barium zincate (P3_121); r2SCAN+D3(BJ); formation energy: -2.29 eV per atom
Sc3HfZr2Ni6 (C2/m); LDA (remark: doubtful: it includes the strain energy of another functional's geometry); formation energy: -0.44 eV per atom
Zr3AlC (Pm-3m); PBEsol; formation energy: -0.58 eV per atom
Zr2RhNiCu2Al2 (P-4m2); LDA; formation energy: -0.58 eV per atom
Ta2Sn2S7Se (P3m1); LDA (remark: doubtful: it includes the strain energy of another functional's geometry); formation energy: -0.87 eV per atom
WPd2 (I4/mmm); r2SCAN; formation energy: 0.12 eV per atom
TaV2N3 (R32); PBEsol; formation energy: -1.36 eV per atom
Cu2SnSb (R-3m); WC (remark: doubtful: it includes the strain energy of another functional's geometry); formation energy: 0.14 eV per atom
LuSbSe (I4/mmm); r2SCAN; formation energy: -1.34 eV per atom
AlGaSSe2 (R3m); rVV10; formation energy: -0.79 eV per atom
Fr5CuO2Se (P4/mmm); PBEsol; formation energy: -0.97 eV per atom
Hf2RhNi (P4/mmm); RPA@r2SCAN (remark: doubtful: it includes the strain energy of another functional's geometry); formation energy: -0.60 eV per atom
KAu3S2 (P-3m1); PBEsol; formation energy: -0.39 eV per atom
CoCuNi2 (P2/m); PBEsol; formation energy: 0.06 eV per atom
copper(II) orthovanadate (P-1); r2SCAN; formation energy: -1.71 eV per atom
ScTaGa (P4/nmm); r2SCAN; formation energy: -0.45 eV per atom
NbMoPd (P4/nmm); vdW-DF3-opt2 (remark: doubtful: it includes the strain energy of another functional's geometry); formation energy: -0.20 eV per atom
ZrRh2Pd (P4/mmm); LAK; formation energy: -0.66 eV per atom
ZrTiFe2 (P4/mmm); PBEsol; formation energy: -0.31 eV per atom
Ag2SCl6 (C2/m); PBEsol; formation energy: -0.31 eV per atom
TiGe2O6 (P-31m); LDA; formation energy: -2.43 eV per atom
CaNiCu4 (P-6m2); r2SCAN; formation energy: -0.12 eV per atom
LaPtPb3 (I4mm); AM05; formation energy: -0.33 eV per atom
CdI3 (C2); r2SCAN; formation energy: -0.71 eV per atom
Ag3Al (Imm2); PET-OMat-S (machine-learned potential); formation energy: -0.08 eV per atom
Li3Au (Fm-3m); r2SCAN+D3(BJ)-ATM; formation energy: -0.41 eV per atom
MnCo2AuN (P4/mmm); PET-OMat-S (machine-learned potential); formation energy: -0.14 eV per atom
Ti6Nb3NiPd2 (Cmmm); PBEsol (remark: doubtful: it relaxed to a cell whose proportions differ from the given one's by over 8%); formation energy: -0.28 eV per atom
In2GaNSb2 (P-4m2); r2SCAN; formation energy: 0.07 eV per atom
Sr4CoCuAg2N2 (I4/mmm); SevenNet-l3i5 (machine-learned potential); formation energy: -0.35 eV per atom
CsNa2BN2 (I4/mmm); MS1; formation energy: -0.53 eV per atom
Ba2Li3Ge (R-3m); SCAN+rVV10 (remark: doubtful: it relaxed to a cell whose proportions differ from the given one's by over 8%); formation energy: -0.14 eV per atom